Simulation summary

When monoclinic Au7Sn3 [C2/m] is calculated with r2SCAN meta-GGA, the bare Drude plasma energy is 5.82 eV, the minimum Drude plasma frequency over polarization directions is 5.41 eV, the first (lowest) plasmon energy is 10.04 eV, the −ε′/ε″ (633 nm) is 0.91, the total solar absorptance of an opaque surface is 24 % and the T_vis of a 10 nm film is 20 %.